Tl2LuYTe4 (I-42m)
functional: r2SCAN+rVV10
magnetic moment: 0.00 μ_B/atom

CsKMo2F6 (F-43m)
functional: r2SCAN+U
remark: the magnetic order is undecided
magnetic moment: 0.20 μ_B/atom

CoAlCrO4 (Imma)
functional: r2SCAN+U
magnetic moment: 0.00 μ_B/atom

LiBeN (Pnma)
functional: hybrid DFT (HSE06)
magnetic moment: 0.00 μ_B/atom

LiPrSn (P6_3mc)
functional: DFT (r2SCAN)
remark: 4f moments left out
magnetic moment: 0.00 μ_B/atom

W9O25Cl4 (Amm2)
functional: DFT (r2SCAN)
magnetic moment: 0.00 μ_B/atom

CsVCl2F (Cmcm)
functional: r2SCAN+rVV10
magnetic moment: 0.00 μ_B/atom

Li2RaTe2 (I4/mmm)
functional: DFT (PBE)
magnetic moment: 0.00 μ_B/atom

MnNi3 (P6_3/mmc)
functional: DFT (r2SCAN)
magnetic moment: 1.37 μ_B/atom
experiment: MnNi3 (Cu3Au type (L1_2), Pm-3m): saturation moment per atom 1.02 μB

MgV2Ni3Sb3 (Imm2)
functional: DFT (r2SCAN)
magnetic moment: 0.00 μ_B/atom

MgAg5 (P-62m)
functional: DFT (r2SCAN)
magnetic moment: 0.00 μ_B/atom

bromine chloride (P2)
functional: r2SCAN+rVV10
magnetic moment: 0.00 μ_B/atom